Computed values

* Ge2NCl [#31]: rev-vdW-DF2 orientationally averaged effective hole mass (harmonic average) 0.785 m_0
* ZnCdC2O6 [R-3]: DFT (PBE) calculated band gap 3.06 eV